Simulation summary

Q: What does r2SCAN give for an O atom (bonded to 2 In and 1 Zn; 3.21 Å from the defect) at interstitial H (charge +1; as a hydroxyl; nearest metals Zn at 2.2 Å, In at 2.6 Å, In at 2.7 Å, In at 2.7 Å and In at 2.9 Å) in non-crystalline In-Zn oxide of metal composition In:Zn = 1:1 (remark: not checked against measurements; a learned potential made the glass; without the cell's charged background, about 0.2 eV higher per unit of positive charge; with the core hole its sign may differ)?
A: The initial-state O 1s binding-energy shift (relative to its element's mean in the defect-free film) is -0.17 eV and the initial-state O 1s binding-energy shift (relative to the same atom without the defect) is 0.19 eV.